Simulation summary

a-SiO$_{2}$ terminated by OH at an areal density of 4.1 nm⁻², band of the Si-O stretch of OH bonded to Si (mixed with the motion of the slab's own bonds; the 3rd highest in wavenumber of 3 such; 2 modes per cell) at the reacting site after the step O-SiHCl2* + H2O → O-SiHCl(OH)* + HCl (earlier: SiHCl3 binds at O-H and loses Cl as HCl), computational cell 1.5 nm² in area by GGA-PBEsol (remark: such values missed their lab check in r2SCAN+rVV10; one small patch, and a learned potential made the glass; the product may have lower forms) => intensity-weighted mean harmonic frequency 915 cm⁻¹
Cl-covered Si(001)-2×1, band of the Ge-Cl stretch of Cl bonded to Ge (one mode per cell) at the reacting site before the step H(g) + Cl* → HCl(g) (at a surface Ge atom next to Si), 2.4 nm² cell by r2SCAN+rVV10 => vibrational frequency in the harmonic approximation 399 cm⁻¹
beta-Si$_{3}$N$_{4}$, C at the Si position, charge 0, Cs symmetry, local vibrational mode: the 3rd highest of 3, in a phonon gap by r²SCAN (remark: its lab check passed, but had no case like this; may lie within the host's longitudinal optical band) => vibrational frequency in the harmonic approximation 756 cm⁻¹
clean Si0.75Ge0.25(001)-2×1, band of the Si-H stretch of SiH bonded to Ge and two Si (one mode per cell) at the reacting site after the step SiH4(g) → SiH3* + H* (at the two atoms of one dimer (bare Si and bare Si)), computational cell 2.4 nm² in area by rev-vdW-DF2 (remark: the product may have lower forms) => vibrational frequency in the harmonic approximation 2074 cm⁻¹
4H-SiC (P6$_{3}$mc), O–H complex ($\mathrm{O_{C}}$–$\mathrm{H_{i}}$), 4H polytype, charge +1, C1 symmetry, local vibrational mode: the 4th highest of 4, in a phonon gap by r²SCAN (remark: its lab check passed, but had no case like this; the structure may be metastable in r2SCAN) => vibrational frequency in the harmonic approximation 644 cm⁻¹